SrRuAl2 intermetallic (Cmcm, No. 63); PBEsol; bulk modulus B 56 GPa
Mo3S3SeTe2 (Cm, No. 8); rev-vdW-DF2; CBM effective mass 0.74 m_0
ordered SrTa0.5Nb0.5NO2 (P4cc, No. 103), at 5 GPa; r2SCAN+rVV10 (remark: doubtful); hole effective mass m_h* harmonically averaged over directions 0.502 m_0
copper zirconium phosphide (CuZrP2) (P4/nmm, No. 129), at 6 GPa; r2SCAN+D3(BJ)-ATM; DOS within ~0.2 eV of E_F 0.302 states/eV per atom
FePt4Zn intermetallic (P4/mmm, No. 123); PBEsol; DOS within ~0.2 eV of E_F 0.604 states/eV per atom; spin polarization around the Fermi energy -16.19 %; largest single-site spin moment (m_max) 2.976 μB
rock-salt YSe; r2SCAN+SOC; DOS within ~0.2 eV of E_F 0.485 states/eV per atom; average Fermi velocity 8.728 10⁵ m/s
Mn2MoS2Se4 (P3m1, No. 156); rVV10; V/N 20 Å^3/atom
TiCo7 intermetallic (Fm-3m, No. 225); SevenNet-0 (machine-learned potential); heat of formation -0.1 eV atom⁻¹
potassium tantalum oxide (KTaO3) (Pm-3m, No. 221); PBEsol (remark: doubtful); hole effective mass m_h* harmonically averaged over directions 1.432 m_0
rubidium indium phosphide (RbInP) (C2/m, No. 12); PBEsol; V/N 28 Å^3/atom
La2SiO5 (C2/c, No. 15), +3% biaxial strain in the (001) plane; r²SCAN; V/N 17 Å^3/atom
calcium copper oxide (CaCu3O4) (Cmmm, No. 65), -1.5% uniaxial strain along [010]; r²SCAN; maximum first-shell O–neighbour separation r_max 1.928 Å; average transverse strain 0.402 %
ordered CaGe2Se1.5S1.5 (P2/m, No. 10), on the lattice of Ca2Sn4Se3S3; LDA; CBM effective mass 0.21 m_0
C17H10FN3O2 (P-1, No. 2); PET-OMat-S+D3(BJ) (machine-learned potential) (remark: doubtful: the cell isn't fully relaxed); lowest zone-centre optic mode frequency (negative when imaginary) 34.58 1/cm
ScTiFe2 intermetallic (P4/mmm, No. 123); optB86b-vdW; DOS within ~0.2 eV of E_F 0.937 states/eV per atom; average Fermi velocity 2.960 10⁵ m/s; spin polarization around the Fermi energy -16.57 %; largest single-site spin moment (m_max) 0.127 μB
zirconium niobium molybdenum boride (ZrNb2MoB4) (R-3m, No. 166); r²SCAN; theoretical density 6.946 g/cm3; mean NN distance 2.298 Å; lattice parameter along the a axis 3.274 Å; unit cell dimension c 32.16 Å; average distance from the B site to its 6 nearest neighbors 2.318 Å